Simulation summary

crystal & case & method & remark & result \\
\hline
otherwise H-covered Si(001)-2×1 with rebonded SB steps & reaction PH2C(CH3)3(g) → PHC(CH3)3* + H* (dissociative adsorption) at two neighbouring rebonded atoms at a step's foot (bare Si and bare Si), 4.73 nm² cell & r²SCAN+rVV10 & - & ZPE contribution to the surface reaction barrier E$_{a}$, referenced to the adsorbed reactant -0.11 eV; zero-point energy correction to the transition-state energy relative to the separated reactants -0.08 eV; ZPE(adsorbed state before reaction) − ZPE(separated reactants) 0.04 eV; difference in zero-point energy between the product and the separated reactants (product minus reactants) 0.00 eV \\
a-SiO$_{2}$ with 4.1 surface OH sites per nm² & etch step (*O)2Si(OH)2 + H2O(g) + H2O(g) → (*O)Si(OH)3 + *OH + H2O(g) (H2O breaking the Si-O back bond, with a second H2O as the proton's relay; once the site has reacted with 1 H2O), at the Si atom initially coordinated to four O atoms at 1.62, 1.63, 1.63 and 1.64 Å, breaking the 1.63 Å bond, 1.45 nm² supercell & r²SCAN+rVV10 & one patch of a glass that a learned potential made; one site of one small amorphous model; the surface is metastable, as it has a lower form & zero-point contribution to the activation barrier measured from the adsorbed reactant 0.00 eV; ZPE correction to the transition-state energy relative to the separated reactants 0.22 eV; ΔE$_{ZPE}$ (coadsorption of both molecules, before reaction) 0.22 eV; ZPE correction to the reaction energy (separated reactants → separated products) 0.09 eV \\